Computed values

GaAl3BP5 (R3m), +0.5% biaxial strain in the (10-10) plane | PET-MAD-S 1.6 (machine-learned potential) | cell volume per atom 18.9 Å³ per atom
BiS3Sc4 (I4/mmm, No. 139), +2% [110] uniaxial strain | r2SCAN | cell volume per atom 20.5 Å³ per atom
FeGeMn2 (P4/mmm, No. 123) | MACE-MPA-0 (machine-learned potential) | cell volume per atom 12.2 Å³ per atom
C2H4N2S2 (P21/c), at 4 GPa | r2SCAN+D3(BJ) | cell volume per atom 10.2 Å³ per atom
Au8TaZr (Cmmm, No. 65) | LDA | cell volume per atom 17.0 Å³ per atom
BiC2Y2 (I4/mmm, No. 139) | MACE-MPA-0 (machine-learned potential) | cell volume per atom 20.7 Å³ per atom
Al10TaTi (R-3, No. 148), biaxial ε∥ = -1.5%, (11-20) plane | r2SCAN | cell volume per atom 15.6 Å³ per atom
At2Pb (R-3m, No. 166) | LDA | cell volume per atom 41.6 Å³ per atom
Li4SnSiS6 (P1), +4.5% uniaxial strain along [100] | PBEsol | cell volume per atom 20.8 Å³ per atom
NiScSi2Ti (C2/m, No. 12) | r2SCAN | cell volume per atom 14.9 Å³ per atom
CoPt6In (P4/mmm) | OFR2 (remark: not the ground state) | cell volume per atom 15.1 Å³ per atom
Fe2PdTi3 (P4/mmm, No. 123), biaxial ε∥ = +3%, (001) plane | MACE-MPA-0 (machine-learned potential) | cell volume per atom 14.0 Å³ per atom